Simulation summary

When TiSiO₄ (F4̄3m) (same cell size and shape as ZrSiO₄) is calculated with DFT (PBEsol), the calculated min. direct gap is 3.584 eV.

When ZnGeO2 (Cmc21) (on the lattice of SnGeO2) is calculated with DFT (PBE), the calculated min. direct gap is 1.702 eV.